Simulation summary

P segregated at the Σ3 (111)[11̄0] symmetric tilt grain boundary in fcc Rh, one solute atom per 0.75 nm² by r2SCAN (remark: not checked against measurements; the host has moments that may be an artifact) → surface segregation energy from a substitutional site in bulk Rh, solute left at its as-cleaved site (negative if bound) -1.28 eV